formula	system	method	remark	integrated s spin density within the atom's PAW sphere [electrons]	p-orbital spin population in the atom's PAW sphere [electrons]	on-site d spin population (PAW sphere) [electrons]
InGaZnO₄ (amorphous)	In atom (neighbours O at 2.02, 2.11, 2.11, 2.18 and 2.34 Å; nearest metal Ga at 2.90 Å; 2.34 Å from the defect) at an O vacancy (charge +1; the missing O was bonded to 3 In and 1 Zn; nearest metals Zn at 1.8 Å, In at 2.0 Å, In at 2.3 Å, In at 2.5 Å and Ga at 3.6 Å)	LAK on r²SCAN geometries	a learned potential made the glass; this form is never the stable one in HSE06	0.007	0.010	0.005